Calculated properties

- amorphous mixed oxide of indium, gallium and zinc in the atomic proportions 2:1:2, O atom (bonded to 3 In at 2.05 to 2.10 Å), defect-free, quenched sample 3: DFT-r2SCAN (remark: such values missed their lab check; a learned potential made the glass) quadrupole coupling C_Q of ¹⁷O 6.68 MHz, field-gradient asymmetry η 0.11
- amorphous InGaZnO4 of low density (5.53 g/cm³), O atom (bonded to 1 In and 2 Zn; 2.63 Å from the defect) at interstitial H (charge -1; as H on metal; nearest metals Ga at 1.7 Å, Zn at 1.8 Å, Zn at 2.1 Å, Zn at 3.3 Å and Ga at 3.7 Å): LAK on r2SCAN geometries (remark: such values missed their lab check; a learned potential made the glass; usually not the lowest form at this charge; includes a lasting rearrangement of the glass) quadrupole coupling C_Q of ¹⁷O 3.76 MHz
- acac* + CH₃OH* → Hacac* + CH₃O* on Pt(111), Hacac: acetylacetone (enol), acac: acetylacetonate: RPBE//rev-vdW-DF2 (remark: not checked against measurements) reaction energy (each species adsorbed separately) 0.55 eV
- reaction between adsorbed cyclo[C(C(C)(CH))CHCHC(CH₂)CHCH] and adsorbed O that yields adsorbed cyclo[C(C(C)₂)CHCHC(CH₂)CHCH] and OH on Ru(0001): RPBE//rev-vdW-DF2 (remark: not checked against measurements) reaction energy (each species adsorbed separately) 0.59 eV
- tetragonal (P42/nmc) phase of ZrO₂ doped with Sr on 9.38% of cation sites, with 4.69% of the O sites vacant for charge compensation, stress-free, one quasi-random Zr29Sr3O61 cell: r2SCAN+rVV10 (remark: the tetragonal cell is distorted, and is tetragonal only on average; the cell is held, and may deform if free; nearer to cubic than to tetragonal) mean Born effective charge of Sr 2.59 e, mean Born effective charge of Zr 5.35 e, mean Born effective charge of O -2.67 e
- slab model of the orthorhombic Pbcn ZrO₂ (001) surface (free-standing, 2 cation layers), indexed on a 5.0 × 5.6 × 5.2 Å cell, bare: r2SCAN+rVV10 (remark: not checked against measurements; the Pbcn crystal isn't quite a minimum; the film left that phase as it relaxed, and what it became depends on the search) mean cation Bader charge in cation layer 1 (counted from the surface, mean of both faces) 2.61 e
- cyclo[C(C)CCHCHCH]* -> CHCHCHC(C)C* on Ni/Si-terminated NiSi(111): harmonic transition-state theory on rev-vdW-DF2 (remark: this method missed its lab check on barriers; the surface itself rearranges) log10 of the forward rate constant in s⁻¹ (200 °C) -5.3, log10 of the forward rate constant in s⁻¹ (300 °C) -2.0, log10 of the forward rate constant in s⁻¹ (400 °C) 0.3
- GaAs (F-43m) with Se replacing 3.7% of the As atoms (8.1×10²⁰ cm⁻³), periodic array of neutral dopants, at the undoped r2SCAN lattice, no spin-orbit coupling: DFT-r2SCAN (remark: not checked against measurements; the Fermi level is uncertain; the sampled k-points may miss some valleys) Fermi level above the conduction band edge 0.845 eV
- gaseous WHCl3, name: trichlorohydridotungsten: ωB97X-D3(BJ) Hirshfeld charge on the W atom 0.43 e, Hirshfeld charge on the H atom -0.08 e, Hirshfeld charge on each Cl atom -0.12 e, Hirshfeld spin population on the W atom 1.62, Hirshfeld spin population on the H atom 0.03, Hirshfeld spin population on each Cl atom 0.12
- Si(110) at 1 ML H coverage (one H on every top-layer Si), reaction PCl3 → PCl2* + Cl* (opening one of the surface's Si-Si bonds), 1.25 nm² cell: HSE06-D3(BJ)//r2SCAN+rVV10 (remark: not checked against measurements) reaction energy (from the separated reactants to the adsorbed products, with the surface annealed) -0.09 eV
- reaction Ga₂I₆(cr) = Ga₂I₆(g), molecular crystal, space group P21/c, 2 formula units per primitive cell: PBE0-D4//rev-vdW-DF2 (remark: the same calculation in rev-vdW-DF2 missed its lab check on differences between like compounds) static sublimation energy (no vibrations) 158.6 kJ/mol, sublimation enthalpy at 298 K 153.6 kJ/mol, D4 dispersion part of the static sublimation energy 166.3 kJ/mol
- N₂H₄(ads) → 2 NH₂(ads) on Mo(110) with 6.2 preadsorbed Br atoms per nm², 1.12 nm² cell: RPBE//rev-vdW-DF2 activation barrier from the adsorbed reactant 0.59 eV, reverse activation barrier from the separately adsorbed products 3.07 eV, energy of the transition state less that on the clean surface, both relative to the gas 0.72 eV
- bare NiAl (110) substrate, Si atom (bonded to O and 3 C) of intact adsorbed SiMe3(OMe), coverage 1.08 per nm²: PBEsol ΔSCF on r2SCAN+rVV10 geometries (remark: its lab check passed, but had no case like this; the hole is probably overscreened in this small cell) core-level Si 2p3/2 binding energy (from the Fermi level, calibrated to one measured line) 101.68 eV
- gaseous InMe2(CH2Ph), name: (benzyl)dimethylindium: ωB97M-V without VV10//ωB97X-D3(BJ) (remark: not checked against measurements) mean static electronic polarizability 21.9 Å³
- SiH₃N(CH₃)₂* → SiH₂N(CH₃)₂* + H* on the Si-terminated NbSi₂(10-12) surface: harmonic transition-state theory on rev-vdW-DF2 (remark: this method missed its lab check on barriers; it probably has a faster way to split) log10 of the forward rate constant in s⁻¹ (200 °C) 13.0, log10 of the forward rate constant in s⁻¹ (300 °C) 13.0, log10 of the forward rate constant in s⁻¹ (400 °C) 13.1, log10 of the backward rate constant in s⁻¹ (300 °C, per site at unit coverages) 8.7, log10 of the reaction probability per collision from the gas (300 °C) 0.0
- Gd/Ta co-substituted Hf₀.₅Zr₀.₅O₂ (monoclinic, P21/c) with cation fractions of 6.25% and 6.25%, respectively, stress-free, one quasi-random Hf14Zr14Gd2Ta2O64 cell: DFT (LDA) (remark: not checked against measurements) energy relative to the polar Pca21 phase -35.4 meV per formula unit
- quartz (silicon(IV) oxide) (space group P3₂21, #154), C incorporated on the Si sublattice, charge 0, C2 symmetry, local vibrational mode: the 6th highest of 6, in a phonon gap: DFT-r2SCAN (remark: may lie within the host's longitudinal optical band) share of the mode's kinetic energy (on an O 1.38 Å from the defect's C, the lower in share of 2 such) 0.08, share of the mode's kinetic energy (on a nearby Si, the 3rd highest in share of 4 such) 0.05, share of the mode's kinetic energy (on a nearby Si, the 4th highest in share of 4 such) 0.05
- clean CoSi₂(111) with the surface stacking sequence Si/Co/Si, F atom (bonded to Ti, and to Si of the surface; one of 2 alike) of intact adsorbed TiF4, coverage 0.91 per nm²: PBEsol ΔSCF on r2SCAN+rVV10 geometries (remark: its lab check passed, but had no case like this) core-level F 1s binding energy (from the Fermi level, calibrated to one measured line) 685.61 eV
- aluminium (space group Fm-3m, #225), interstitial N, most stable site, N next to 4 Al, N taken from N2 gas: r2SCAN+rVV10 on rescaled r2SCAN geometries (remark: the same calculation in r2SCAN missed its lab check on heats of solution) solution energy (without zero-point energy) -0.92 eV, solution energy (with zero-point energy from r2SCAN) -0.89 eV
- hydrolysis of the Si-Si bond in SiH₂(OH)-SiH₂OH (a cluster model of silicon) in aqueous solution, 3 further explicit waters, in pure water, associative path: ωB97M-V/SMD//B3LYP-D4 (remark: this method missed its lab check) gas-phase electronic part of the Gibbs energy barrier at 25 °C 58.1 kJ/mol, continuum solvation part of the Gibbs energy barrier at 25 °C 1.2 kJ/mol, zero-point part of the Gibbs energy barrier at 25 °C 3.6 kJ/mol, thermal enthalpy part of the Gibbs energy barrier at 25 °C -3.3 kJ/mol, entropic (-TΔS) part of the Gibbs energy barrier at 25 °C 48.1 kJ/mol
- the aqueous cleavage of the Hf-O bond of Hf(OH)3-OHf(OH)3 (a cluster model of HfO2) by HO2⁻ (keeping its O-O bond), 3 further explicit waters, etchant at 1 mol/L, a path on which the metal first binds the new group: r2SCAN-D4/SMD//B3LYP-D4 (remark: this method missed its lab check; in ωB97M-V/SMD it lies below a neighboring minimum, so is no barrier from that side; includes the metal's uptake of water; the metal may hold too few waters; forms with a further bridge, which can be much lower, were left out) Gibbs energy of the first transition state relative to the separated reactants (Hf-O forms, 25 °C) -105.9 kJ/mol, Gibbs energy of the second transition state relative to the separated reactants (H transfer, 25 °C) -144.1 kJ/mol
- β-Si3N4(0001) with 6.0 NH2 and 6.0 NH per nm², O atom (in C8H10O2Ru; bonded to C; one of 2 alike) of the adsorbed product of the step Ru(dmbd)(CO)3 → Ru(dmbd)(CO)2* + CO (dmbd = 2,3-dimethylbutadiene), coverage 0.67 per nm²: HSE06 ΔSCF on r2SCAN+rVV10 geometries (remark: not checked against measurements; the product may have lower forms) core-level O 1s binding-energy shift (relative to O bonded to C in gaseous Ru(dmbd)(CO)3) -2.62 eV
- nickel disilicide, type A step (close-packed edge, {100}-type riser) between (111) terraces, fluorite structure, unreconstructed, terrace ending in a whole Si-Ni-Si layer, one layer high, from the vicinal (113) surface with terraces 5.5 Å wide, third lowest-energy edge termination in PBEsol at midway chemical potentials, whose least coordinated atom is Ni with 4 neighbours, with 1 fewer Si atom per period than the crystal and its terraces would have, for the Ni atom with 7 neighbours within 2.80 Å: DFT-PBEsol outward displacement from the bulk site (normal to the vicinal surface) -0.08 Å, mean change in its bond lengths from the bulk -1.0 %, centre of its occupied d states (relative to the Fermi level) -3.23 eV
- gas-phase reaction AlMeCl2 + HF → AlMeFCl + HCl: transition-state theory on ωB97M(2)//PBE0-D3(BJ) (remark: not checked against measurements; the saddle lies below the separated products; the reactants first form a complex; the barrier from the reactants' complex may be much higher) log10 of the rate per molecule in s⁻¹ under 100 Pa of the co-reactant (200 °C) 6.5, log10 of the rate per molecule in s⁻¹ under 100 Pa of the co-reactant (300 °C) 5.9, log10 of the rate per molecule in s⁻¹ under 100 Pa of the co-reactant (400 °C) 5.5